crystal	space group	method	volume [Å³ per atom]
trigonal indium gallium nitride (In₅Ga₂N₇)	P3₁, trigonal	DFT (r2SCAN)	14.3